- corundum (alumina), substitutional La impurity at the Al site next to a substitutional Hf impurity at the Al site: DFT-r2SCAN (remark: some electrons of Hf_Al–La_Al(-2) may be the host's own; the host may rearrange around Hf_Al–La_Al(-2); some electrons of Hf_Al(-2) may be the host's own) association energy (energy cost of separating the pair) for (Hf$_\text{Al}$–La$_\text{Al}$) (q = -2) from Hf$_\text{Al}$ (q = -2) + La$_\text{Al}$ (q = 0) 0.85 eV